Compound, Symmetry, Case, Theory, Remark, Result
Ti2NbPd8, #2, "Au dopant on a Pd site (site 1 of 4), on 1 of 24 sublattice sites", HSE06, -, "near-Fermi-level density of states (DOS, window half-width ≈ 0.4 eV) 0.394 states/eV per atom"
NiB2VO6, R-3, "Cr substituting for Ni, 1 in 4", PBEsol, not the ground state, "near-Fermi-level density of states (DOS, window half-width ≈ 0.4 eV) 0.365 states/eV per atom; spin polarization ratio near the Fermi energy 77.27 %; M_tot per cell 13.99 μ_B; largest single-site spin moment (m_max) 2.556 μ_B"